| Crystal | Symmetry | Functional | Result |
|---|---|---|---|
| Rb3InSb2 | Ibam | r2SCAN+rVV10 | occupation n_4p per Rb atom 6.0; centroid of the occupied Rb 4p PDOS (E<sub>VBM</sub> = 0) -12.07 eV; occupation n_5s per In atom 1.2; centroid of the occupied In 5s PDOS (E<sub>VBM</sub> = 0) -5.21 eV; occupation n_5p per In atom 1.9; occupation n_5s per Sb atom 1.7 |
| lanthanum titanium rhodium germanide La<sub>2</sub>TiRh<sub>4</sub>Ge<sub>3</sub> | P-4m2 | r²SCAN | occupation n_4d per Rh atom 8.3; rhodium 4d band centre (filled states only, Fermi level at zero) -2.87 eV; occupation n_4s per Ge atom 1.4; germanium 4s band centre (filled states only, Fermi level at zero) -9.25 eV; occupation n_4p per Ge atom 2.8; germanium 4p band centre (filled states only, Fermi level at zero) -3.39 eV |
| barium platinum germanide BaPt<sub>2</sub>Ge | Pnma | r²SCAN | occupation n_4p per Ge atom 2.9; germanium 4p band centre (filled states only, Fermi level at zero) -4.03 eV |
| ScCoRuGe | F-43m | r²SCAN | occupation n_4s per Ge atom 1.3; germanium 4s band centre (filled states only, Fermi level at zero) -10.08 eV; occupation n_4p per Ge atom 3.0; germanium 4p band centre (filled states only, Fermi level at zero) -4.48 eV |
| VSb3(PO4)6 | R3 | r2SCAN+U | occupation n_3p per P atom 1.0; centroid of the occupied P 3p PDOS (E<sub>VBM</sub> = 0) -7.16 eV; occupation n_2p per O atom 4.9; centroid of the occupied O 2p PDOS (E<sub>VBM</sub> = 0) -4.81 eV |
| hafnium aluminum nitride Hf<sub>5</sub>Al<sub>3</sub>N | P6<sub>3</sub>/mcm | r²SCAN | occupation n_5d per Hf atom 2.9; hafnium 5d band centre (filled states only, Fermi level at zero) -2.04 eV; occupation n_3p per Al atom 2.4; aluminum 3p band centre (filled states only, Fermi level at zero) -2.18 eV; occupation n_2p per N atom 4.1; nitrogen 2p band centre (filled states only, Fermi level at zero) -4.73 eV |
| LaRh6GeSi3 | P-6m2 | r²SCAN | occupation n_5d per La atom 2.2; lanthanum 5d band centre (filled states only, Fermi level at zero) -3.10 eV; occupation n_4f per La atom 0.2; lanthanum 4f band centre (filled states only, Fermi level at zero) -2.04 eV; occupation n_4d per Rh atom 8.4; rhodium 4d band centre (filled states only, Fermi level at zero) -2.87 eV |
| iron tantalum selenide FeTaSe<sub>3</sub> | P2<sub>1</sub>/m | r2SCAN+rVV10 | occupation n_3d per Fe atom 6.6; iron 3d band centre (filled states only, Fermi level at zero) -2.90 eV; occupation n_5d per Ta atom 3.8; occupation n_4p per Se atom 4.4; selenium 4p band centre (filled states only, Fermi level at zero) -3.36 eV |
| sodium yttrium protactinium selenide Na<sub>4</sub>Y<sub>3</sub>PaSe<sub>8</sub> | R-3m | r2SCAN+rVV10 | occupation n_4d per Y atom 1.8; occupation n_6d per Pa atom 2.4; occupation n_5f per Pa atom 1.9; protactinium 5f band centre (filled states only, Fermi level at zero) -1.17 eV; occupation n_4p per Se atom 4.8; selenium 4p band centre (filled states only, Fermi level at zero) -4.07 eV |
| Zr<sub>3</sub>Zn<sub>5</sub> intermetallic | Cmmm | r²SCAN | occupation n_4d per Zr atom 3.7; zirconium 4d band centre (filled states only, Fermi level at zero) -1.90 eV; occupation n_3d per Zn atom 9.9; zinc 3d band centre (filled states only, Fermi level at zero) -7.43 eV |
| sodium cadmium fluoride Na<sub>2</sub>CdF<sub>4</sub> | Pbam | r²SCAN | occupation n_4d per Cd atom 9.9; centroid of the occupied Cd 4d PDOS (E<sub>VBM</sub> = 0) -4.84 eV; occupation n_2p per F atom 5.8; centroid of the occupied F 2p PDOS (E<sub>VBM</sub> = 0) -1.56 eV |
| Sn<sub>6</sub>As<sub>2</sub>Se<sub>3</sub>S | C2/m | r2SCAN+rVV10 | occupation n_5s per Sn atom 1.8; tin 5s band centre (filled states only, Fermi level at zero) -6.20 eV; occupation n_5p per Sn atom 1.9; occupation n_4s per As atom 1.6; arsenic 4s band centre (filled states only, Fermi level at zero) -10.85 eV; occupation n_4p per As atom 3.7 |
| V4Rh3Pt2 | C2/m | r²SCAN | occupation n_3d per V atom 3.8; vanadium 3d band centre (filled states only, Fermi level at zero) -2.04 eV; occupation n_4d per Rh atom 8.3; rhodium 4d band centre (filled states only, Fermi level at zero) -3.08 eV; occupation n_5d per Pt atom 8.8; platinum 5d band centre (filled states only, Fermi level at zero) -4.29 eV |
| C6H4N2O7 | P21 | r2SCAN+rVV10 | occupation n_2p per C atom 2.4; centroid of the occupied C 2p PDOS (E<sub>VBM</sub> = 0) -5.29 eV; occupation n_1s per H atom 0.4; centroid of the occupied H 1s PDOS (E<sub>VBM</sub> = 0) -7.33 eV; occupation n_2p per O atom 4.4; centroid of the occupied O 2p PDOS (E<sub>VBM</sub> = 0) -4.16 eV |
| Sc<sub>4</sub>AuGeC | Cmcm | r²SCAN | occupation n_4p per Ge atom 3.5; germanium 4p band centre (filled states only, Fermi level at zero) -1.87 eV; occupation n_2p per C atom 3.5; carbon 2p band centre (filled states only, Fermi level at zero) -2.38 eV |
| indium(III) sulfide (In<sub>2</sub>S<sub>3</sub>) | P2<sub>1</sub>/m | r²SCAN | occupation n_5s per In atom 0.9; centroid of the occupied In 5s PDOS (E<sub>VBM</sub> = 0) -5.68 eV; occupation n_5p per In atom 1.5; occupation n_3p per S atom 4.6; centroid of the occupied S 3p PDOS (E<sub>VBM</sub> = 0) -1.97 eV |
| Sc5Pt4Al | P4/mmm | r²SCAN | occupation n_3d per Sc atom 1.8; scandium 3d band centre (filled states only, Fermi level at zero) -2.83 eV; occupation n_5d per Pt atom 9.0; platinum 5d band centre (filled states only, Fermi level at zero) -3.80 eV; occupation n_3p per Al atom 2.5; aluminum 3p band centre (filled states only, Fermi level at zero) -2.60 eV |
| Sc4Ga3Al | Pmm2 | r²SCAN | occupation n_3d per Sc atom 1.7; scandium 3d band centre (filled states only, Fermi level at zero) -1.32 eV; occupation n_4s per Ga atom 1.2; gallium 4s band centre (filled states only, Fermi level at zero) -6.40 eV; occupation n_4p per Ga atom 2.6; gallium 4p band centre (filled states only, Fermi level at zero) -2.15 eV |
| Cs2RbScF6 | Fm-3m | r²SCAN | occupation n_5p per Cs atom 5.9; centroid of the occupied Cs 5p PDOS (E<sub>VBM</sub> = 0) -4.62 eV; occupation n_4p per Rb atom 6.0; centroid of the occupied Rb 4p PDOS (E<sub>VBM</sub> = 0) -6.48 eV; occupation n_3d per Sc atom 1.1; centroid of the occupied Sc 3d PDOS (E<sub>VBM</sub> = 0) -1.34 eV |
| TiV<sub>2</sub> intermetallic | P6<sub>3</sub>/mmc | r²SCAN | occupation n_3d per Ti atom 2.8; titanium 3d band centre (filled states only, Fermi level at zero) -0.97 eV; occupation n_3d per V atom 4.1; vanadium 3d band centre (filled states only, Fermi level at zero) -1.20 eV |
| Rb<sub>4</sub>SbBr | C2/c | r2SCAN+rVV10 | occupation n_4p per Br atom 5.8; centroid of the occupied Br 4p PDOS (E<sub>VBM</sub> = 0) -4.21 eV |
| Li2IrPtCd2In2 | P-4m2 | r²SCAN | occupation n_5s per In atom 1.3; indium 5s band centre (filled states only, Fermi level at zero) -6.19 eV; occupation n_5p per In atom 2.7; indium 5p band centre (filled states only, Fermi level at zero) -3.18 eV |
| Ag<sub>5</sub>Al<sub>3</sub> intermetallic | Fmm2 | r²SCAN | occupation n_4d per Ag atom 9.8; silver 4d band centre (filled states only, Fermi level at zero) -5.47 eV; occupation n_3p per Al atom 2.5; aluminum 3p band centre (filled states only, Fermi level at zero) -3.93 eV |
| cesium magnesium protactinium sulfide Cs<sub>3</sub>Mg<sub>2</sub>PaS<sub>6</sub> | C2/m | r2SCAN+rVV10 | occupation n_5p per Cs atom 5.9; centroid of the occupied Cs 5p PDOS (E<sub>VBM</sub> = 0) -8.05 eV; occupation n_6d per Pa atom 2.7; occupation n_5f per Pa atom 1.7; centroid of the occupied Pa 5f PDOS (E<sub>VBM</sub> = 0) -0.72 eV; occupation n_3p per S atom 5.0 |
| ordered VW<sub>0.5</sub>Mo<sub>1.5</sub> | Cmmm | r²SCAN | occupation n_3d per V atom 3.9; vanadium 3d band centre (filled states only, Fermi level at zero) -1.63 eV; occupation n_5d per W atom 5.0; tungsten 5d band centre (filled states only, Fermi level at zero) -2.47 eV; occupation n_4d per Mo atom 5.3; molybdenum 4d band centre (filled states only, Fermi level at zero) -2.57 eV |
| C<sub>11</sub>H<sub>18</sub>Cl<sub>3</sub>N<sub>2</sub>NbO<sub>2</sub> | P-1 | r2SCAN+rVV10 | occupation n_2p per N atom 3.1; centroid of the occupied N 2p PDOS (E<sub>VBM</sub> = 0) -5.05 eV; occupation n_1s per H atom 0.6; centroid of the occupied H 1s PDOS (E<sub>VBM</sub> = 0) -6.22 eV; occupation n_4d per Nb atom 3.2; centroid of the occupied Nb 4d PDOS (E<sub>VBM</sub> = 0) -3.97 eV |
| PbBi2MgO6 | R3 | r²SCAN | occupation n_6s per Pb atom 0.9; centroid of the occupied Pb 6s PDOS (E<sub>VBM</sub> = 0) -7.25 eV; occupation n_6p per Pb atom 0.9; centroid of the occupied Pb 6p PDOS (E<sub>VBM</sub> = 0) -3.80 eV; occupation n_6s per Bi atom 1.8; centroid of the occupied Bi 6s PDOS (E<sub>VBM</sub> = 0) -8.22 eV |
| SmBi | Fm-3m | r2SCAN+rVV10 | occupation n_5d per Sm atom 2.0; occupation n_6s per Bi atom 1.6; bismuth 6s band centre (filled states only, Fermi level at zero) -10.68 eV; occupation n_6p per Bi atom 3.8; bismuth 6p band centre (filled states only, Fermi level at zero) -2.15 eV |
| C12H12N2O4 | P-1 | r2SCAN+rVV10 | occupation n_2p per C atom 2.7; centroid of the occupied C 2p PDOS (E<sub>VBM</sub> = 0) -4.66 eV; occupation n_1s per H atom 0.6; centroid of the occupied H 1s PDOS (E<sub>VBM</sub> = 0) -5.94 eV; occupation n_2p per O atom 4.7; centroid of the occupied O 2p PDOS (E<sub>VBM</sub> = 0) -3.06 eV |
| strontium lead tin telluride Sr<sub>4</sub>Pb<sub>3</sub>SnTe<sub>8</sub> | R-3m | r2SCAN+rVV10 | occupation n_5s per Te atom 1.8; centroid of the occupied Te 5s PDOS (E<sub>VBM</sub> = 0) -10.43 eV; occupation n_5p per Te atom 4.9; centroid of the occupied Te 5p PDOS (E<sub>VBM</sub> = 0) -1.76 eV |
| Ti<sub>4</sub>GeC<sub>2</sub>Sb | P-6m2 | r²SCAN | occupation n_2p per C atom 3.4; carbon 2p band centre (filled states only, Fermi level at zero) -3.72 eV; occupation n_5s per Sb atom 1.6; antimony 5s band centre (filled states only, Fermi level at zero) -10.35 eV; occupation n_5p per Sb atom 3.5 |
| cesium protactinium neptunium oxide Cs<sub>2</sub>Pa<sub>3</sub>NpO<sub>12</sub> | R-3m | r²SCAN | occupation n_5p per Cs atom 6.0; centroid of the occupied Cs 5p PDOS (E<sub>VBM</sub> = 0) -6.97 eV; occupation n_6d per Pa atom 1.6; centroid of the occupied Pa 6d PDOS (E<sub>VBM</sub> = 0) -2.84 eV; occupation n_5f per Pa atom 1.5; centroid of the occupied Pa 5f PDOS (E<sub>VBM</sub> = 0) -1.57 eV |